{"compound": "CuIr4RuW2", "space_group": "P3m1", "system": "(11-20) surface, 6.8 Å film", "method": "DFT-PBEsol", "calculated energy band gap [eV]": 0.00}
{"compound": "ordered In0.4Al0.6N", "space_group": "C2", "system": "(100) surface, 10.9 Å film", "method": "hybrid DFT (HSE06)", "calculated energy band gap [eV]": 1.52}
{"compound": "RuTiScLaO6", "space_group": "R3", "method": "DFT-PBEsol", "calculated energy band gap [eV]": 1.04}
{"compound": "ordered Ga0.75Al0.25As0.75Sb0.25", "space_group": "R3m", "system": "(11-20) surface, 10.2 Å film", "method": "hybrid DFT (HSE06)", "calculated energy band gap [eV]": 1.16}
{"compound": "SnCd2S4", "space_group": "I-42m", "method": "hybrid DFT (HSE06)", "calculated energy band gap [eV]": 2.72}
{"compound": "Ga2S5", "space_group": "I4/m", "method": "LC-ωPBE", "calculated energy band gap [eV]": 7.36}
{"compound": "Mg2HgS2Se", "space_group": "Cm", "method": "DFT-PBEsol", "calculated energy band gap [eV]": 0.67}
{"compound": "HgCd2S2Se", "space_group": "Cmc21", "system": "(100) surface, 6.3 Å film", "method": "hybrid DFT (HSE06)", "calculated energy band gap [eV]": 2.35}
{"compound": "Al2ZrSi", "space_group": "I4/mmm", "system": "(100) surface, 5.7 Å film", "method": "hybrid DFT (HSE06)", "calculated energy band gap [eV]": 0.00}
{"compound": "Rh2CeGe2", "space_group": "I4/mmm", "system": "(100) surface, 4.1 Å film", "method": "hybrid DFT (HSE06)", "calculated energy band gap [eV]": 0.00}
{"compound": "Ni4Mo3Ta3Ru6", "space_group": "Fmm2", "method": "hybrid DFT (HSE06)", "calculated energy band gap [eV]": 0.00}
{"compound": "Ti3W4", "space_group": "R-3m", "method": "HSE12s", "calculated energy band gap [eV]": 0.00}